Computed values

r2SCAN run on a-InGaZnO4, O atom (bonded to 2 In and 1 Ga; 3.17 Å from the defect) at an O vacancy holding one H (charge -1; as H on metal; the missing O was bonded to 2 In and 1 Ga; nearest metals In at 1.9 Å, In at 2.5 Å, Ga at 3.1 Å, Ga at 3.7 Å and Ga at 3.8 Å) (remark: such values missed their lab check; a learned potential made the glass; it may ionize in a larger cell; metals trap two of the electrons, and in HSE06 such forms are almost never as stable as charge +1) finished: quadrupole coupling C_Q of ¹⁷O = 4.33 MHz, field-gradient asymmetry η = 0.04